First-principles data

With rVV10, we obtain for Bi3 F4 S4 Sb1 (No. 6) a highest phonon frequency at q = 0 for the cell used in the calculation of 316.1 cm^-1.
With r2SCAN meta-GGA, we obtain for Al2 As1 In1 P2 (No. 119) a harmonic mean of the directional hole effective masses of 0.283 m0.
With optPBE-vdW, we obtain for Ge1 Sc4 Se2 Te1 (No. 10) a density of states within about 0.2 eV of the Fermi energy of 0.459 states/eV per atom.
Calculations on CuO (P42/mmc) with DFT (PBEsol) yield a unit cell dimension a of 2.897 Å, a unit-cell edge length c of 5.103 Å, a crystallographic density Dx of 6.167 g/cm³ and a nearest-neighbor distance averaged over all atoms of 1.930 Å. In experiments on CuO (tenorite, C2/c), the density is 6.4 g/cm³.
With r2SCAN meta-GGA, we obtain for Al1 As1 Ca2 O6 (No. 225) a conduction-band effective mass of 0.35 m0.
With DFT (PBEsol), we obtain for O8 P2 Sr1 Zr1 (No. 12) a mean high-frequency relative permittivity of 3.111 and a directionally averaged long-wavelength refractive index of 1.764.
With r2SCAN meta-GGA, we obtain for the indium gallium aluminum phosphide In2GaAl3P6 (No. 157) an enthalpy of formation of -0.6 eV/atom.
Calculations on Cd5 Se2 Te4 Zn1 (No. 156) with Stillinger-Weber (force field) yield a second-order elastic constant C44 of 20.22 GPa, a Poisson's ratio (Hill) of 0.294, a longitudinal sound speed in the polycrystalline material of 3.667 km/s, a shear sound speed (polycrystalline) of 1.981 km/s and a θD from the mean sound velocity of 209.9 K.
With r2SCAN meta-GGA, we obtain for the Ti-Mo compound TiMo5 (No. 65) a crystallographic density Dx of 9.348 g/cm³, a nearest-neighbor distance averaged over all atoms of 2.693 Å, a unit cell dimension a of 3.150 Å, a lattice parameter b of 13.38 Å, a unit-cell edge length c of 4.448 Å and a mean distance d_avg of the 8 nearest atoms from the Ti site of 2.745 Å.
Calculations on A15 Nb3Sn (+1% [111] uniaxial strain) with MACE-MPA-0 (machine-learned potential) yield a minimum optical phonon frequency ω_min at the Γ point (imaginary modes negative) of 78.36 cm^-1.
With AM05, we obtain for Hf1 O8 Si1 Zr2 (No. 121) (at 15 gigapascals) a calculated Eg (direct) of 4.507 eV.
Calculations on Al3B2P3As2 (R3m) with MACE-MPA-0 (machine-learned potential) yield a polycrystalline shear modulus in the Voigt-Reuss-Hill approximation of 41.54 GPa, a modulus of elasticity (Hill average) of 109.1 GPa, a second-order elastic constant C11 of 157.5 GPa, a second-order elastic constant C12 of 73.39 GPa, a second-order elastic constant C13 of 56.86 GPa and a second-order elastic constant C33 of 189.6 GPa.